Simulation summary

Calculations on the surface reaction AlI(a) → Al(a) + I(a) over Al/Co-terminated CoAl(110) precovered by O at 6.6 per nm² (0.91 nm² cell) with rev-vdW-DF2 yield a Al-I distance in the transition state (breaking bond) of 2.93 Å, a magnitude of the transition state's imaginary frequency (rigid slab) of 59 cm-1, a net Bader charge on the adsorbate in the transition state of 1.39 e and a zero-point correction to the forward barrier of -0.01 eV.
Calculations on the reaction Al(iPr-amd)I* → Al(iPr-amd)* + I* on Al/Cu-terminated θ-CuAl2(101) (iPr-amd: N,N'-diisopropylacetamidinate) with rev-vdW-DF2 yield a Al-I distance in the transition state (breaking bond) of 3.29 Å, a magnitude of the transition state's imaginary frequency (rigid slab) of 41 cm-1, a net Bader charge on the adsorbate in the transition state of 0.29 e and a zero-point correction to the forward barrier of -0.01 eV.